First-principles data

CTiZr [C2/m] by r²SCAN → plasma frequency anisotropy ω_p,mid/ω_p,max along the principal axes 0.95, solar absorptance α_s (flat surface) 49 %, light transmittance τ_v of a layer of thickness 10 nm under daylight illumination 36 %, −ε_1/ε_2 at 633 nm 0.00, R(633 nm) 46 %, difference in reflectivity between polarization directions at a wavelength of 633 nm 7 points
FeMn₃ [Pmmm] by r²SCAN → plasma frequency anisotropy ω_p,mid/ω_p,max along the principal axes 0.92, solar absorptance α_s (flat surface) 42 %, light transmittance τ_v of a layer of thickness 10 nm under daylight illumination 21 %, −ε_1/ε_2 at 633 nm 0.00, R(633 nm) 55 %, difference in reflectivity between polarization directions at a wavelength of 633 nm 3 points
Ge₂Pt [Pnnm] by r²SCAN → plasma frequency anisotropy ω_p,mid/ω_p,max along the principal axes 0.76, solar absorptance α_s (flat surface) 49 %, light transmittance τ_v of a layer of thickness 10 nm under daylight illumination 27 %, −ε_1/ε_2 at 633 nm 0.00, R(633 nm) 41 %, difference in reflectivity between polarization directions at a wavelength of 633 nm 10 points
Co₃Mo₂Si Laves phase by r²SCAN+rVV10 → plasma frequency anisotropy ω_p,mid/ω_p,max along the principal axes 0.87, solar absorptance α_s (flat surface) 36 %, light transmittance τ_v of a layer of thickness 10 nm under daylight illumination 11 %, −ε_1/ε_2 at 633 nm 0.00, R(633 nm) 61 %, difference in reflectivity between polarization directions at a wavelength of 633 nm 2 points
TaW4 [R-3m] by r²SCAN → plasma frequency anisotropy ω_p,mid/ω_p,max along the principal axes 1, solar absorptance α_s (flat surface) 38 %, light transmittance τ_v of a layer of thickness 200 nm under daylight illumination 0.00 %, −ε_1/ε_2 at 555 nm 0.00, R(555 nm) 54 %, difference in reflectivity between polarization directions at a wavelength of 555 nm 1 points
AsAu₂CuSe₄ [I4̄] by r²SCAN → plasma frequency anisotropy ω_p,mid/ω_p,max along the principal axes 1, solar absorptance α_s (flat surface) 62 %, light transmittance τ_v of a layer of thickness 10 nm under daylight illumination 35 %, −ε_1/ε_2 at 633 nm 0.00, R(633 nm) 35 %, difference in reflectivity between polarization directions at a wavelength of 633 nm 6 points
RhSc₆Te₂ [P6̄2m] by r²SCAN → plasma frequency anisotropy ω_p,mid/ω_p,max along the principal axes 0.54, solar absorptance α_s (flat surface) 48 %, light transmittance τ_v of a layer of thickness 10 nm under daylight illumination 39 %, −ε_1/ε_2 at 633 nm 0.18, R(633 nm) 52 %, difference in reflectivity between polarization directions at a wavelength of 633 nm 6 points
La₃Ni₄ [Cmcm] by r²SCAN+rVV10 → plasma frequency anisotropy ω_p,mid/ω_p,max along the principal axes 0.93, solar absorptance α_s (flat surface) 42 %, light transmittance τ_v of a layer of thickness 10 nm under daylight illumination 19 %, −ε_1/ε_2 at 633 nm 0.00, R(633 nm) 57 %, difference in reflectivity between polarization directions at a wavelength of 633 nm 2 points